DFT results

At the rev-vdW-DF2 level, AlH<sub>2</sub> on Mo(110) (remark: some starts fell apart, so it may be short-lived) shows a shortest Al-Mo distance (adsorbate Al, surface Mo) of 2.60 Å, a shortest H-Mo distance (adsorbate H, surface Mo) of 1.83 Å and a d<sub>max</sub>(Al-H) within the adsorbate of 1.80 Å.